Computed values

Task: estimate the optB88-vdW//rev-vdW-DF2 result for the reaction MoO2Br2* + B* → MoO2Br* + BBr* on Mo(321) (remark: the same calculation in rev-vdW-DF2 missed its lab check; the saddle has no imaginary mode on a rigid slab; close to its periodic image, so may depend on the cell's size; the barrier may be too low, as DFT didn't follow the whole path).
Answer: barrier height from the separately adsorbed reactants 1.43 eV